Calculated properties

Al<sub>3</sub>P<sub>2</sub>As in P3m1 was studied in DFT-PBEsol, where its hole effective mass (harmonic mean over directions) equals 0.306 m_0, its VRH shear modulus G equals 43.63 GPa, its isotropic Young's modulus in the Voigt–Reuss–Hill (VRH) scheme equals 111.1 GPa, its elastic stiffness coefficient c<sub>11</sub> equals 148.7 GPa and its elastic stiffness coefficient c<sub>12</sub> equals 52.98 GPa. MgZn<sub>2</sub>O<sub>3</sub> in Cc (uniaxial strain ∥ [001]: -3%) was studied in optB88-vdW, where its hole effective mass (harmonic mean over directions) equals 0.785 m_0. LaScO<sub>3</sub> in P3m1 was studied in DFT (r2SCAN), where its hole effective mass (harmonic mean over directions) equals 2.027 m_0. Within DFT-PBEsol, Cu<sub>2</sub>GaAlO<sub>4</sub> in Pnnm (-4.5% biaxial strain parallel to (001)) (remark: doubtful) is found to have a hole effective mass (harmonic mean over directions) of 1.661 m_0. Within DFT (LDA), Ga<sub>2</sub>Al<sub>2</sub>AsSb<sub>3</sub> in R3m is found to have a hole effective mass (harmonic mean over directions) of 0.106 m_0, a VRH shear modulus G of 35.45 GPa, an isotropic Young's modulus in the Voigt–Reuss–Hill (VRH) scheme of 88.80 GPa, an elastic stiffness coefficient c<sub>11</sub> of 113.1 GPa and an elastic stiffness coefficient c<sub>12</sub> of 36.18 GPa. Within PBE+D3, Ga<sub>4</sub>SeS<sub>3</sub> in P3m1 (+1.6% biaxial strain parallel to (0001)) is found to have a hole effective mass (harmonic mean over directions) of 0.312 m_0. GaIn<sub>3</sub>O<sub>6</sub> in R3 was studied in DFT (LDA) (remark: doubtful), where its hole effective mass (harmonic mean over directions) equals 1.657 m_0. Within rev-vdW-DF2, SnGe<sub>7</sub>S<sub>2</sub>Se<sub>6</sub> in Pm is found to have a hole effective mass (harmonic mean over directions) of 0.502 m_0. Al<sub>2</sub>TeSe in P3m1 was studied in DFT (LDA), where its hole effective mass (harmonic mean over directions) equals 0.302 m_0. CaFe2O4-type CaCo<sub>2</sub>O<sub>4</sub> (uniaxial strain ∥ [100]: -0.5%) was studied in DFT (r2SCAN) (remark: doubtful), where its hole effective mass (harmonic mean over directions) equals 6.847 m_0. Within TPSS, AlB2N3 in Cmcm (remark: doubtful) is found to have a hole effective mass (harmonic mean over directions) of 1.000 m_0. Within PBEsol+U, ZrTiO<sub>4</sub> in Pc (remark: doubtful) is found to have a hole effective mass (harmonic mean over directions) of 2.923 m_0.